DFT results

Crystal & Theory & Specific interfacial energy [J m⁻²] \\
\hline
Ti2Pd3 on AlSb(001) & r²SCAN & 0.13 \\
AlGaAs$_{2}$(001)–ScCu$_{2}$Ga interface & r²SCAN & 0.19 \\
Nb3Sn on AlN(10-10) & r²SCAN & 2.37 \\
AlGaN$_{2}$(0001)–V$_{3}$Si interface & r²SCAN & 0.97 \\
Ge(111)–Ta$_{2}$B interface & r²SCAN & 1.35 \\
Si(111)–CaSi interface, with Sb segregated at the interface & r²SCAN & 0.33 \\
HfW2 on SiGe(110) & r²SCAN & 0.39 \\
LaSi on Si(001), with segregated Sb & r²SCAN & 0.53 \\
TiB2 on AlGaN2(000-1) & r²SCAN & 0.80 \\
AlGaN$_{2}$(0001)–Zr$_{3}$Ir interface & r²SCAN & -1.11 \\
3C-SiC(001)–TaV$_{2}$ interface & r²SCAN & 1.67 \\
Re on GaN(000-1) & r²SCAN & 2.10 \\
BeTe(110)–TiN interface & r²SCAN & 1.51 \\
Ga$_{2}$AsP(001)–Rh$_{3}$Se$_{8}$ interface & r²SCAN & 0.39 \\
InGaP$_{2}$(001)–V$_{3}$Sn interface & r²SCAN & -0.20 \\
CdTe(001)–ScB$_{12}$ interface & r²SCAN & 1.88 \\
β-Ga$_{2}$O$_{3}$(-201)–NiBi$_{2}$ interface & r²SCAN & 1.21 \\
AlN(0001)–ScNi interface & r²SCAN & 1.49 \\
Si(001)–Gd$_{3}$Si$_{5}$ interface, with N segregated at the interface & r²SCAN & 0.66 \\
β-Ga$_{2}$O$_{3}$(100)–RuAl interface & r²SCAN & -1.92 \\
GaN(10-10)–Ca$_{2}$N interface & r²SCAN & 0.42 \\
SiGe(110)–Pt$_{3}$In interface & r²SCAN & -1.30 \\
InP(110)–PdSn interface & r²SCAN & 0.68 \\
Si(110)–VNi$_{2}$ interface & r²SCAN & -0.23 \\
GaSb(001)–La interface & r²SCAN & -3.14 \\
Ge(110)–ScAu interface & r²SCAN & 0.06 \\
InAlAs$_{2}$(110)–Eu interface & r²SCAN & -3.15 \\
Ge(110)–Ni$_{3}$Ge interface & r²SCAN & 0.81 \\
Ge(110)–TiAl$_{3}$ interface & r²SCAN & 0.92 \\
c-BN(110)–YB$_{12}$ interface & r²SCAN & 3.51 \\
c-BN(001)–Au interface & r²SCAN & 4.70 \\
Ga$_{2}$AsP(001)–ScNi$_{2}$Ga interface & r²SCAN & 0.20 \\